Computed values

HfTiN2O (Cm) was studied in r2SCAN, where its harmonic mean of the directional hole effective masses equals 0.819 m_e.